Calculated properties

formula; space group; system; theory; result
tetragonal ZrNbO4; P-4m2; +1.5% biaxial strain in the (001) plane; PET-MAD-S 1.6 (machine-learned potential); atomic volume 11.1 Å^3/atom
cubic ordered Sn0.5Si0.5O2; F-43m; -; PBEsol0; calculated E_g 5.43 eV
trigonal ordered Mg0.5Zn0.5Se; P3m1; -0.5% uniaxial strain along [1-100]; PBE; "total energy per atom referenced to zero strain 0.124 meV/atom; uniaxial stress (tension positive) -0.274 GPa"
orthorhombic MoAg; Cmmm; -0.8% biaxial strain in the (001) plane; MACE-MPA-0 (machine-learned potential); atomic volume 16.4 Å^3/atom